Simulation summary

tetragonal intermetallic TaPd [P4/nmm, tetragonal] ((001)-plane biaxial strain: +3%, cell clamped out of plane) was studied in GGA-PBEsol, where its density of electronic states g(E) within roughly 0.2 eV on either side of the Fermi level equals 0.577 states/eV per atom, its average Fermi velocity equals 4.282 10⁵ m/s, its strain-induced change in total energy equals 41.60 meV/atom and its avg. in-plane stress (+ = tension) equals 13.26 GPa.